DFT results

Task: estimate the LDA result for BeZnTe2 (Pm) (Pm order with 58% unlike pairs) (remark: doubtful: it includes the strain energy of another functional's geometry).
Answer: ΔE relative to the Pna21 configuration 6.713 meV per atom